First-principles data

[PBE] Si₄TiV (P2₁/m, monoclinic): D(E) averaged from about 0.4 eV below to about 0.4 eV above E_F = 0.484 states/eV per atom